Simulation summary

Crystal & Space group & Theory & Result \\
\hline
RbUOS$_{2}$ & P2$_{1}$/m & r2SCAN+rVV10 & field gradient Vzz (Rb) 2.88 ×10²¹ V/m²; field gradient's asymmetry (Rb) 0.63; quadrupole coupling size (Rb) 9.30 MHz; highest NQR line (Rb) 4.95 MHz; field gradient Vzz (O) -0.92 ×10²¹ V/m²; field gradient's asymmetry (O) 0.32 \\
Ba2Au7Ga & P-4m2 & r2SCAN & field gradient Vzz (Ba) -2.14 ×10²¹ V/m²; field gradient's asymmetry (Ba) 0.51; quadrupole coupling size (Ba) 12.2 MHz; highest NQR line (Ba) 6.37 MHz; field gradient Vzz (Ga) -2.84 ×10²¹ V/m²; field gradient's asymmetry (Ga) 0.00 \\
C24H20O4PRe & I-4 & r2SCAN+rVV10 & field gradient Vzz (O) 2.37 ×10²¹ V/m²; field gradient's asymmetry (O) 0.10; quadrupole coupling size (O) 1.46 MHz; highest NQR line (O) 0.439 MHz \\
Pt$_{6}$AgZn$_{10}$ & P$\bar{3}$1m & r2SCAN & field gradient Vzz (Ag) 7.90 ×10²¹ V/m²; field gradient's asymmetry (Ag) 0.00 \\
La$_{3}$Pt$_{2}$Zn$_{2}$Ge$_{4}$ & Immm & r2SCAN & field gradient Vzz (Zn) -3.23 ×10²¹ V/m²; field gradient's asymmetry (Zn) 0.34; quadrupole coupling size (Zn) 9.54 MHz; highest NQR line (Zn) 2.80 MHz \\
ThPu$_{2}$N$_{4}$ & Cmcm & r2SCAN & field gradient Vzz (Th) -36.4 ×10²¹ V/m²; field gradient's asymmetry (Th) 0.39; quadrupole coupling size (Th) 2735 MHz; highest NQR line (Th) 797 MHz \\
CsErP$_{4}$O$_{12}$ & P2$_{1}$/c & r2SCAN & field gradient Vzz (Cs) -6.44 ×10²¹ V/m²; field gradient's asymmetry (Cs) 0.39; quadrupole coupling size (Cs) 0.534 MHz; highest NQR line (Cs) 0.113 MHz \\
RbUSeS & R3m & r2SCAN+rVV10 & field gradient Vzz (Rb) -6.33 ×10²¹ V/m²; field gradient's asymmetry (Rb) 0.00; quadrupole coupling size (Rb) 20.4 MHz; highest NQR line (Rb) 10.2 MHz; field gradient Vzz (Se) 0.98 ×10²¹ V/m²; field gradient's asymmetry (Se) 0.00 \\
LaYAg2 & P4/mmm & r2SCAN & field gradient Vzz (La) 5.87 ×10²¹ V/m²; field gradient's asymmetry (La) 0.00; quadrupole coupling size (La) 29.2 MHz; highest NQR line (La) 6.26 MHz; field gradient Vzz (Y) -2.15 ×10²¹ V/m²; field gradient's asymmetry (Y) 0.00 \\
YSbI$_{6}$ & C2 & r2SCAN+rVV10 & field gradient Vzz (Y) 0.174 ×10²¹ V/m²; field gradient's asymmetry (Y) 0.57; field gradient Vzz (Sb) -1.21 ×10²¹ V/m²; field gradient's asymmetry (Sb) 0.32; quadrupole coupling size (Sb) 15.9 MHz; highest NQR line (Sb) 4.69 MHz \\
Sr$_{2}$YWO$_{6}$ & P2$_{1}$/c & r2SCAN+U & field gradient Vzz (Sr) -4.92 ×10²¹ V/m²; field gradient's asymmetry (Sr) 0.49; quadrupole coupling size (Sr) 36.3 MHz; highest NQR line (Sr) 5.93 MHz; field gradient Vzz (Y) 4.70 ×10²¹ V/m²; field gradient's asymmetry (Y) 0.31 \\
FrBe$_{2}$(BO$_{3}$)F$_{2}$ & R32 & r2SCAN & field gradient Vzz (B) 2.60 ×10²¹ V/m²; field gradient's asymmetry (B) 0.00; quadrupole coupling size (B) 2.55 MHz; highest NQR line (B) 1.27 MHz; field gradient Vzz (O) 6.10 ×10²¹ V/m²; field gradient's asymmetry (O) 0.57 \\
CsCuZnSe$_{2}$ & Cmme & r2SCAN+rVV10 & field gradient Vzz (Cs) -1.81 ×10²¹ V/m²; field gradient's asymmetry (Cs) 0.40; quadrupole coupling size (Cs) 0.150 MHz; highest NQR line (Cs) 0.032 MHz; field gradient Vzz (Cu) -9.82 ×10²¹ V/m²; field gradient's asymmetry (Cu) 0.31 \\
Ra$_{2}$AmReO$_{6}$ & Fm$\bar{3}$m & r2SCAN & field gradient Vzz (Ra) 4.03 ×10²¹ V/m²; field gradient's asymmetry (Ra) 0.00; field gradient Vzz (O) 4.31 ×10²¹ V/m²; field gradient's asymmetry (O) 0.00; quadrupole coupling size (O) 2.67 MHz; highest NQR line (O) 0.800 MHz \\
SrCu$_{2}$P$_{2}$ & P4/nmm & r2SCAN & field gradient Vzz (Sr) 1.35 ×10²¹ V/m²; field gradient's asymmetry (Sr) 0.00; quadrupole coupling size (Sr) 9.98 MHz; highest NQR line (Sr) 1.66 MHz \\
Li$_{2}$MnBr$_{6}$ & P$\bar{3}$1m & r2SCAN+U+rVV10 & field gradient Vzz (Li) 0.005 ×10²¹ V/m²; field gradient's asymmetry (Li) 0.00; quadrupole coupling size (Li) 0.0051 MHz; highest NQR line (Li) 0.0025 MHz; field gradient Vzz (Mn) -0.059 ×10²¹ V/m²; field gradient's asymmetry (Mn) 0.00 \\
ordered CdGe$_{0.5}$Si$_{0.5}$As$_{2}$ & I$\bar{4}$ & r2SCAN+rVV10 & field gradient Vzz (As) -14.9 ×10²¹ V/m²; field gradient's asymmetry (As) 0.86; quadrupole coupling size (As) 112 MHz; highest NQR line (As) 62.5 MHz \\
Na$_{3}$Bi$_{2}$VSe$_{6}$ & C2/m & r2SCAN+rVV10 & field gradient Vzz (Bi) 2.90 ×10²¹ V/m²; field gradient's asymmetry (Bi) 0.69; quadrupole coupling size (Bi) 29.6 MHz; highest NQR line (Bi) 4.74 MHz; field gradient Vzz (V) -7.18 ×10²¹ V/m²; field gradient's asymmetry (V) 0.08 \\
Rb$_{3}$Y$_{3}$SnSe$_{8}$ & R$\bar{3}$m & r2SCAN+rVV10 & field gradient Vzz (Rb) -5.87 ×10²¹ V/m²; field gradient's asymmetry (Rb) 0.34; quadrupole coupling size (Rb) 18.9 MHz; highest NQR line (Rb) 9.66 MHz; field gradient Vzz (Y) 2.37 ×10²¹ V/m²; field gradient's asymmetry (Y) 0.04 \\
CaBiF$_{5}$ & P2$_{1}$/c & r2SCAN & field gradient Vzz (Ca) 2.08 ×10²¹ V/m²; field gradient's asymmetry (Ca) 0.02; quadrupole coupling size (Ca) 2.05 MHz; highest NQR line (Ca) 0.439 MHz; field gradient Vzz (Bi) -25.5 ×10²¹ V/m²; field gradient's asymmetry (Bi) 0.57 \\
Ra$_{2}$EuB$_{6}$O$_{12}$ & R$\bar{3}$ & r2SCAN & field gradient Vzz (B) 2.53 ×10²¹ V/m²; field gradient's asymmetry (B) 0.65; quadrupole coupling size (B) 2.48 MHz; highest NQR line (B) 1.32 MHz \\
Ba2AgGa & P21/m & r2SCAN & field gradient Vzz (Ag) -17.5 ×10²¹ V/m²; field gradient's asymmetry (Ag) 0.20; field gradient Vzz (Ga) 3.20 ×10²¹ V/m²; field gradient's asymmetry (Ga) 0.24; quadrupole coupling size (Ga) 13.2 MHz; highest NQR line (Ga) 6.69 MHz \\
ZnInGaTeS$_{3}$ & P1 & r2SCAN+rVV10 & field gradient Vzz (Te) -29.1 ×10²¹ V/m²; field gradient's asymmetry (Te) 0.46 \\
Ba$_{2}$NiNpS$_{5}$ & Cmc2$_{1}$ & r2SCAN+rVV10 & field gradient Vzz (Ni) 6.31 ×10²¹ V/m²; field gradient's asymmetry (Ni) 0.18; quadrupole coupling size (Ni) 24.7 MHz; highest NQR line (Ni) 12.4 MHz \\